Relaxed structures from a DFT study of an O dangling bond (backed by one Si) near the interface of SiO2 on Si(111)

They can include metastable forms and reference structures, such as a clean host or a free molecule. Learned potentials proposed many of the starting structures, and made any amorphous part.

A periodic cell (H11O170Si364, charge -1), relaxed in HSE06:
545
Lattice="11.5491 13.3358 0 -11.5491 13.3358 0 -0.2515 0.7446 30.4363" pbc="T T T"
Si -2.01 3.615 0.561
Si -2.014 16.96 0.558
Si -0.108 0.28 0.703
Si 1.956 3.453 0.749
Si 0.026 6.894 0.707
Si 3.739 6.935 0.701
Si -5.95 10.337 0.694
Si -1.967 10.262 0.675
Si 1.845 10.28 0.729
Si 5.592 10.326 0.681
Si -3.944 13.544 0.656
Si 7.603 13.542 0.66
Si -0.11 13.622 0.696
Si 0.021 20.239 0.735
Si 3.754 20.268 0.738
Si -1.971 23.595 0.678
Si 1.847 23.615 0.739
Si -7.772 13.73 0.797
Si 3.773 13.73 0.793
Si 1.954 16.794 0.754
Si -5.877 16.935 0.833
Si 5.674 16.935 0.84
Si -3.934 6.854 0.853
Si -3.934 20.191 0.857
Si -0.09 2.506 1.445
Si -3.962 9.17 1.354
Si 7.582 9.17 1.354
Si 1.846 12.523 1.446
Si -3.903 15.802 1.406
Si -0.093 15.847 1.442
Si 7.647 15.799 1.41
Si 1.893 5.722 1.477
Si -1.937 5.803 1.477
Si -0.061 9.131 1.481
Si 3.745 9.147 1.517
Si -7.798 9.153 1.526
Si -9.699 12.523 1.453
Si -5.877 12.525 1.512
Si -2.009 12.476 1.475
Si 5.667 12.518 1.501
Si 9.539 12.474 1.478
Si -1.941 19.14 1.491
Si 1.893 19.062 1.487
Si -0.062 22.475 1.496
Si -5.9 19.16 1.568
Si 5.661 19.155 1.589
Si -7.729 15.84 1.765
Si 3.818 15.839 1.765
Si -0.079 2.493 3.822
Si -1.964 5.801 3.834
Si 1.87 5.775 3.842
Si -0.075 9.137 3.833
Si -3.934 9.159 3.755
Si 7.612 9.159 3.755
Si -9.702 12.499 3.823
Si -2.003 12.481 3.83
Si 1.844 12.498 3.817
Si 9.544 12.48 3.833
Si -3.905 15.808 3.792
Si -0.08 15.83 3.82
Si 7.644 15.806 3.796
Si -1.965 19.136 3.844
Si -0.075 22.477 3.845
Si 3.77 9.148 3.862
Si -7.776 9.151 3.87
Si -5.86 12.497 3.864
Si 5.686 12.494 3.856
Si 1.87 19.112 3.85
Si -5.872 19.16 3.902
Si 5.683 19.158 3.918
Si -7.759 15.824 4.052
Si 3.789 15.823 4.052
Si -3.907 4.698 4.601
Si -0.059 4.696 4.647
Si -2.014 8.039 4.593
Si 1.848 8.014 4.611
Si -5.836 8.06 4.636
Si 5.709 8.058 4.631
Si -7.787 11.382 4.639
Si -3.927 11.363 4.605
Si -0.074 11.37 4.606
Si 3.759 11.38 4.633
Si 7.618 11.363 4.605
Si -1.993 14.705 4.614
Si 9.557 14.704 4.616
Si -3.914 18.036 4.596
Si -2.017 21.377 4.596
Si 1.85 21.352 4.615
Si -0.074 24.709 4.613
Si 3.776 4.723 4.727
Si -9.725 14.701 4.667
Si -5.805 14.702 4.678
Si 1.823 14.699 4.664
Si 5.743 14.698 4.675
Si -0.059 18.031 4.65
Si 3.777 18.057 4.73
Si -3.908 4.707 6.96
Si -0.064 4.703 6.995
Si -2.005 8.039 6.965
Si 1.852 8.026 6.965
Si -5.836 8.053 6.991
Si 5.71 8.053 6.988
Si -7.779 11.377 6.998
Si -3.918 11.361 6.968
Si -0.078 11.369 6.965
Si 3.767 11.375 6.993
Si 7.627 11.361 6.968
Si -9.717 14.697 7.022
Si -5.821 14.697 7.02
Si -1.996 14.704 6.974
Si 1.831 14.695 7.018
Si 5.727 14.695 7.018
Si 9.553 14.704 6.977
Si -3.913 18.043 6.957
Si -0.064 18.038 6.997
Si -2.007 21.376 6.967
Si 1.853 21.363 6.968
Si -0.078 24.708 6.97
Si 3.779 4.715 7.052
Si 3.78 18.049 7.054
Si -0.091 0.247 7.792
Si -1.994 3.594 7.756
Si 1.85 3.591 7.795
Si -3.92 6.927 7.773
Si -0.072 6.932 7.761
Si 3.782 6.944 7.78
Si 1.838 10.248 7.752
Si -5.843 10.272 7.777
Si -1.994 10.258 7.767
Si 5.701 10.271 7.776
Si -7.769 13.6 7.79
Si -3.904 13.575 7.775
Si -0.092 13.579 7.788
Si 3.779 13.598 7.787
Si 7.644 13.576 7.775
Si -5.824 16.932 7.765
Si -1.997 16.93 7.752
Si 1.85 16.924 7.792
Si 5.727 16.93 7.764
Si -3.924 20.263 7.771
Si -0.072 20.268 7.758
Si 3.784 20.279 7.779
Si -1.996 23.596 7.766
Si 1.839 23.585 7.752
Si -1.994 3.601 10.104
Si 1.853 3.596 10.141
Si -3.92 6.931 10.139
Si -0.059 6.934 10.121
Si 3.782 6.933 10.126
Si 1.831 10.24 10.107
Si -5.839 10.268 10.134
Si -1.99 10.263 10.134
Si 5.703 10.268 10.133
Si -3.913 13.576 10.125
Si -0.096 13.578 10.145
Si 7.634 13.577 10.125
Si 11.454 13.582 10.149
Si -5.816 16.931 10.107
Si -1.996 16.936 10.1
Si 1.853 16.928 10.136
Si 5.735 16.93 10.107
Si -3.925 20.267 10.136
Si -0.06 20.269 10.117
Si 3.785 20.268 10.123
Si -1.993 23.601 10.132
Si 1.832 23.578 10.105
Si -7.77 13.6 10.154
Si 3.778 13.598 10.152
Si -0.085 2.484 10.893
Si -1.98 5.827 10.892
Si 1.866 5.819 10.923
Si -7.778 9.156 10.879
Si -3.909 9.16 10.924
Si 3.767 9.155 10.887
Si -9.708 12.458 10.885
Si -5.838 12.484 10.936
Si 1.841 12.457 10.885
Si 5.709 12.484 10.936
Si -3.899 15.8 10.886
Si -0.087 15.816 10.885
Si 3.805 15.849 10.89
Si 7.651 15.8 10.888
Si -7.745 15.851 10.892
Si -5.854 19.141 10.913
Si 5.699 19.141 10.912
Si -1.982 19.162 10.884
Si 1.867 19.152 10.912
Si -3.914 22.498 10.917
Si -0.085 22.476 10.944
Si -0.084 9.139 10.953
Si -2.017 12.474 10.965
Si 9.531 12.476 10.964
Si -0.079 2.49 13.235
Si -1.96 5.832 13.239
Si 3.758 9.15 13.227
Si -9.717 12.443 13.228
Si 1.831 12.44 13.229
Si -3.885 15.796 13.232
Si -0.081 15.819 13.226
Si 7.666 15.797 13.235
Si -7.73 15.88 13.238
Si 3.821 15.876 13.235
Si -1.965 19.167 13.229
Si 3.765 22.489 13.216
Si 1.879 5.821 13.285
Si -0.097 9.128 13.332
Si -3.9 9.161 13.286
Si -5.84 12.486 13.3
Si -2.041 12.483 13.339
Si 5.706 12.487 13.301
Si 9.506 12.487 13.336
Si -5.861 19.129 13.272
Si 5.693 19.129 13.27
Si 1.88 19.151 13.272
Si -3.91 22.501 13.277
Si -0.099 22.466 13.321
Si -9.659 14.706 13.837
Si 1.89 14.705 13.834
Si -3.878 4.695 13.937
Si -5.849 8.043 13.944
Si 5.696 8.043 13.947
Si -3.882 18.03 13.931
Si -0.048 4.705 14.04
Si -7.779 11.358 14.021
Si 3.769 11.357 14.027
Si -5.829 14.739 14.022
Si 5.722 14.739 14.025
Si -0.051 18.037 14.017
Si 1.87 21.37 14.048
Si 1.865 8.036 14.08
Si -0.114 11.368 14.075
Si -1.974 14.722 14.114
Si 9.577 14.724 14.119
Si -2.035 21.348 14.131
Si -0.117 24.705 14.066
Si -2.027 8.006 14.155
Si -3.956 11.352 14.185
Si 7.592 11.354 14.182
Si -7.777 18.064 14.192
Si 3.775 18.063 14.181
Si -9.62 14.683 16.118
Si 1.931 14.681 16.115
Si -3.856 17.994 16.242
Si 7.701 17.997 16.25
Si -5.849 8.04 16.258
Si 5.69 8.039 16.262
Si -0.011 4.729 16.388
Si 1.859 8.033 16.439
Si -7.809 11.345 16.365
Si 3.736 11.342 16.371
Si -0.171 11.36 16.433
Si -5.832 14.75 16.364
Si 5.719 14.751 16.368
Si -0.018 18.048 16.362
Si 1.883 21.374 16.4
Si -0.177 24.697 16.422
Si -1.943 14.746 16.505
Si 9.607 14.752 16.51
Si -2.075 21.281 16.526
Si -2.042 7.93 16.556
Si -3.998 11.329 16.602
Si 7.546 11.333 16.598
Si -7.776 18.073 16.639
Si 3.778 18.072 16.626
Si -7.749 13.586 17.022
Si 3.801 13.584 17.022
Si 1.77 10.279 17.124
Si -11.479 13.623 17.054
Si 0.072 13.624 17.055
Si 1.821 16.789 17.14
Si 1.768 23.613 17.087
Si 1.817 3.449 17.154
Si -1.921 3.689 17.247
Si -4.088 6.795 17.155
Si -3.937 13.641 17.165
Si 7.616 13.642 17.166
Si -5.744 16.981 17.158
Si -1.93 17.019 17.233
Si 5.81 16.985 17.158
Si -4.102 20.122 17.155
Si -0.036 20.263 17.161
Si -0.024 6.911 17.278
Si 3.848 7.062 17.314
Si -5.988 10.155 17.265
Si -2.057 10.159 17.309
Si 5.561 10.155 17.268
Si 3.86 20.392 17.301
Si -2.064 23.501 17.304
H -7.806 13.622 18.501
H 3.741 13.626 18.5
O -11.001 13.785 18.629
O 0.552 13.805 18.63
O 1.529 2.978 18.723
O -4.643 6.476 18.699
O 1.529 16.338 18.715
O -4.635 19.798 18.701
O 1.658 23.646 18.718
O 1.67 10.357 18.75
O -4.127 13.859 18.786
O 7.431 13.851 18.789
O -5.39 17.212 18.758
O 6.152 17.223 18.763
O -1.813 3.929 18.879
O 4.141 7.464 18.907
O -6.299 9.851 18.876
O 5.263 9.854 18.877
O -1.812 17.259 18.867
O 4.142 20.786 18.901
O -2.017 23.295 18.949
O -2.011 9.963 18.953
Si -10.354 14.956 19.546
Si 1.199 14.979 19.538
Si 0.175 20.164 19.491
Si 0.246 6.808 19.653
Si -4.99 18.511 19.657
Si 6.576 18.52 19.651
Si -6.999 8.731 19.848
H 1.317 5.835 19.916
Si 4.55 8.742 19.856
H 1.217 19.183 19.869
O -1.285 19.619 20.029
O -1.238 6.253 20.105
O 0.625 8.334 20.079
O -3.567 11.684 20.093
O 7.965 11.671 20.104
O 0.616 21.626 20.092
Si 1.626 22.902 20.141
Si -2.002 4.825 20.234
Si 1.636 9.592 20.175
Si -3.522 13.29 20.155
Si 8.026 13.278 20.16
Si -2.021 18.171 20.204
O -2.015 13.814 20.331
O 9.541 13.77 20.345
O -9.018 14.405 20.261
O 2.543 14.447 20.257
Si -2.639 10.393 20.377
Si -2.649 23.72 20.377
O -3.601 4.937 20.454
O 3.171 9.239 20.52
O -3.61 18.254 20.456
O 3.153 22.533 20.512
O 0.115 1.893 20.704
O 0.125 15.256 20.702
O -6.238 18.705 20.664
O 5.325 18.711 20.675
O -6.005 8.497 21.126
O 5.554 8.501 21.12
O -3.557 9.255 21.052
O -3.548 22.578 21.065
O 1.134 10.679 21.248
O 1.126 23.983 21.218
O -1.486 10.741 21.423
O -4.354 13.812 21.397
O 7.192 13.819 21.395
Si -0.912 14.245 21.421
Si 10.634 14.223 21.437
O -1.483 24.061 21.417
O -1.438 4.102 21.535
O -6.793 14.707 21.529
O 4.763 14.735 21.545
O -1.399 17.515 21.521
Si -8.39 14.793 21.693
Si 3.166 14.813 21.692
O -0.155 12.921 21.923
O -0.143 26.234 21.937
Si -4.826 9.158 22.049
Si -0.114 11.307 22.03
Si -0.109 24.627 22.013
Si 6.719 9.154 22.053
O -8.845 16.283 22.11
O 2.717 16.312 22.122
Si 5.199 18.845 22.285
Si -6.416 18.867 22.279
O 1.242 6.685 22.378
Si -5.529 14.214 22.386
Si 6.026 14.217 22.392
O -5.241 10.614 22.617
O 6.311 10.617 22.613
O -1.537 15.132 22.63
O 9.997 15.087 22.648
O 1.405 20.193 22.587
O -4.903 6.084 22.682
O 3.909 6.454 22.733
O -4.945 19.429 22.67
O -8.898 13.764 22.845
O 2.639 13.793 22.839
O 3.95 19.78 22.761
Si -1.113 3.313 22.886
Si -1.116 16.69 22.865
H 0.621 20.593 22.963
O -6.439 17.439 23.054
O 5.119 17.442 23.081
O 0.425 16.764 23.244
O 0.42 3.325 23.264
O -5.964 12.972 23.29
O 5.578 12.973 23.285
Si 2.355 6.357 23.39
O -4.431 8.394 23.44
O -4.966 15.341 23.374
O 6.59 15.339 23.388
O -4.434 21.732 23.445
Si 1.993 3.414 23.506
Si 1.99 16.735 23.512
O 0.018 24.166 23.542
O -0.019 10.904 23.571
Si 2.559 19.693 23.608
Si -5.509 11.565 23.889
Si 6.029 11.562 23.885
O 2.431 4.832 24.021
Si -4.506 6.885 24.01
Si -4.54 20.216 23.998
O -1.859 3.978 24.14
Si -5.574 16.619 24.127
O -1.853 17.353 24.122
O 2.436 18.159 24.059
Si 5.994 16.612 24.153
Si -9.265 14.064 24.402
Si 2.265 14.058 24.4
O -3.121 6.314 24.641
O -9.163 15.646 24.636
O 2.366 15.648 24.645
O -3.136 19.654 24.617
O -10.781 13.614 24.687
O 0.741 13.648 24.671
O -6.731 11.054 24.806
O 4.803 11.059 24.797
O -4.33 17.386 24.787
O 7.224 17.394 24.81
O 2.265 7.166 24.862
O 2.275 10.887 24.946
O -4.22 11.75 24.867
O 7.316 11.751 24.865
H -1.698 13.128 24.886
H 9.868 13.123 24.882
Si 0.69 10.599 24.977
O 2.374 20.491 25.016
Si 0.719 23.924 24.961
O 2.298 24.219 24.959
Si -2.895 4.751 25.066
Si -2.918 18.093 25.053
O -5.745 19.962 25.064
O 5.81 19.967 25.055
O 0.505 9.066 25.344
O 3.294 13.252 25.344
O 0.582 22.363 25.303
O -8.236 13.255 25.353
O -6.519 16.186 25.363
O 5.029 16.194 25.378
Si -8.004 11.674 25.583
Si 3.523 11.664 25.573
Si -0.441 13.097 25.63
Si -0.428 26.414 25.63
Si 1.419 7.901 25.988
O 0 24.891 26.034
O 0.014 11.597 26.06
Si 1.47 21.277 26.098
Si -4.011 11.975 26.458
Si 7.514 11.968 26.458
O -2.462 4.637 26.622
O -2.47 17.979 26.607
Si -5.824 19.598 26.637
Si 5.736 19.619 26.637
O 0.306 7.115 26.919
O -2.616 11.29 26.908
O 8.919 11.299 26.912
O -4.022 13.538 26.852
O 7.487 13.531 26.856
O -0.595 14.009 26.945
Si -6.455 16.588 26.921
Si 5.095 16.602 26.937
O 10.972 13.964 26.962
O -5.74 18.036 27.033
O 5.795 18.059 27.039
O 0.343 20.473 26.965
O 2.436 8.523 27.113
O -4.517 7.046 27.174
O -7.789 11.456 27.177
O 3.745 11.46 27.168
O -4.523 20.359 27.182
O 2.465 21.926 27.199
O 4.356 6.767 27.288
O 6.345 11.235 27.264
O -5.189 11.263 27.273
O 4.364 20.149 27.268
O -7.902 16.651 27.61
O 3.642 16.665 27.614
O -5.627 15.461 27.72
O 5.927 15.485 27.739
O -0.611 3.148 27.82
O -0.924 9.37 27.817
O -3.059 15.746 27.822
O 8.498 15.727 27.808
O -0.618 16.512 27.825
O -0.928 22.712 27.798
Si -2.127 3.698 27.894
O -9.975 15.111 27.94
O 1.565 15.135 27.932
Si -2.138 17.054 27.893
Si -0.638 7.777 28.049
Si 3.71 8.061 27.975
O -6.669 9.239 28.037
O 4.835 9.217 27.988
Si -6.539 10.843 28.005
Si 4.986 10.816 27.986
Si -4.244 14.688 27.962
Si 7.301 14.686 27.966
Si -0.033 15.018 28.048
Si 3.759 21.424 28.026
Si -0.022 1.658 28.053
O -2.086 7.053 28.103
Si -2.238 10.27 28.1
O -2.082 20.388 28.085
Si -0.648 21.126 28.074
Si -2.25 23.607 28.096
Si -3.576 7.632 28.307
O -3.482 9.242 28.278
Si -3.58 20.958 28.3
O -3.483 22.568 28.264
Si -8.85 15.972 28.708
Si 2.692 15.983 28.71
O -2.335 4.41 29.34
O -2.343 17.774 29.337
O -0.447 1.075 29.499
O 0.013 7.593 29.517
O 3.34 7.704 29.504
O -2.08 11.109 29.47
O 5.053 11.318 29.513
O -6.486 11.355 29.527
O -4.24 14.079 29.457
O 7.31 14.079 29.461
O -0.45 14.426 29.492
O -0.004 20.955 29.54
O 3.388 21.02 29.534
O -2.082 24.43 29.472
O 1.998 3.811 29.598
O -8.036 14.912 29.638
O 3.503 14.918 29.633
O 1.997 17.161 29.6
O -4.268 7.221 29.691
H 1.612 10.992 29.675
O -4.247 20.554 29.696
H 1.611 24.322 29.684
H -6.287 17.684 29.79
H 5.264 17.695 29.797
